First-principles data

| crystal | symmetry | case | functional | remark | energy relative to the P63mc (form 1) phase [meV atom⁻¹] |
|---|---|---|---|---|---|
| wurtzite ZnS | P63mc | started as wurtzite | WC | doubtful: the k-mesh, or the interpolation on it, may be too coarse | 1.47 |
| 6H-SiC | P63mc | started as P63mc (form 2) | DFT (r2SCAN) | doubtful: it includes the strain energy of another functional's geometry | -0.10 |